Calculations on the (110) face of Cd8Te7Se [#216] (top layer a half-occupied layer of Cd4Te4, then Cd4Te3Se) with r2SCAN+rVV10 yield a surface relaxation Δz of the outer Te atoms (relative to the slab center, outward positive) of 0.18 angstrom.
With r2SCAN+rVV10, we obtain for the (10-11) face of Eu2PI [#166] (top layer a half-occupied layer of I, then Eu) a surface relaxation Δz of the outer I atoms (relative to the slab center, outward positive) of 0.09 angstrom.
Calculations on the (001) face of TeSe2 [#12] (top layer a half-occupied layer of Te, then Se) with r2SCAN+rVV10 yield a surface relaxation Δz of the outer Te atoms (relative to the slab center, outward positive) of -0.28 angstrom.
Calculations on the (100) surface of CaLa2Se4 [I-42d] (ending in half a plane of Ca over 2 Se) with r2SCAN+rVV10 yield a surface relaxation Δz of the outer Ca atoms (relative to the slab center, outward positive) of -0.36 angstrom.
With r²SCAN, we obtain for the (210) face of TiNiGe [#62] (top layer Ge, then Ti) a surface relaxation Δz of the outer Ge atoms (relative to the slab center, outward positive) of 0.09 angstrom.
Calculations on the (001) face of α-HIO3 (top layer O, then I) with r2SCAN+rVV10 yield a surface relaxation Δz of the outer O atoms (relative to the slab center, outward positive) of 0.21 angstrom.
Calculations on the (100) surface of CrTeSe4 [P2/m] (ending in Se over Se and CrTe) with r2SCAN+rVV10 yield a surface relaxation Δz of the outer Se atoms (relative to the slab center, outward positive) of 0.01 angstrom.
With r²SCAN, we obtain for the (20-1) face of Nd3Si2S8Br [#15] (top layer S, then S, S and S) a surface relaxation Δz of the outer S atoms (relative to the slab center, outward positive) of -0.04 angstrom.
Calculations on the (112) surface of CrVO4-type VPO4 [Cmcm] (ending in O over O) with r2SCAN+U yield a surface relaxation Δz of the outer O atoms (relative to the slab center, outward positive) of -0.40 angstrom.
Calculations on the (210) face of Mg3ZnO4 [#215] (top layer a half-occupied layer of Mg, then 2 O) with r²SCAN yield a surface relaxation Δz of the outer Mg atoms (relative to the slab center, outward positive) of -0.14 angstrom.
With r²SCAN, we obtain for the (001) face of NbRh [#10] (top layer NbRh, then NbRh) a surface relaxation Δz of the outer Nb atoms (relative to the slab center, outward positive) of -0.10 angstrom and a surface relaxation Δz of the outer Rh atoms (relative to the slab center, outward positive) of -0.06 angstrom.
With r²SCAN, we obtain for the (103) face of Ba2Cu3O4Cl2 [#139] (top layer a half-occupied layer of Cu, then O2Cl) a surface relaxation Δz of the outer Cu atoms (relative to the slab center, outward positive) of 0.02 angstrom.
With r²SCAN, we obtain for the (100) face of LaCuMgSe3 [#11] (top layer Se, then Mg) a surface relaxation Δz of the outer Se atoms (relative to the slab center, outward positive) of -0.01 angstrom.
Calculations on the (010) face of CuZnF4 [#15] (top layer 4 F, then Zn) with r²SCAN yield a surface relaxation Δz of the outer F atoms (relative to the slab center, outward positive) of -0.03 angstrom.
With r²SCAN, we obtain for the (02-3) face of Fe2Co13 [#2] (top layer Fe2Co13, then Fe2Co13) a surface relaxation Δz of the outer Fe atoms (relative to the slab center, outward positive) of 0.07 angstrom and a surface relaxation Δz of the outer Co atoms (relative to the slab center, outward positive) of -0.06 angstrom.
With r²SCAN, we obtain for the (11-20) face of 8H-SiC [#186] (top layer SiC, then SiC) a surface relaxation Δz of the outer Si atoms (relative to the slab center, outward positive) of -0.24 angstrom and a surface relaxation Δz of the outer C atoms (relative to the slab center, outward positive) of -0.02 angstrom.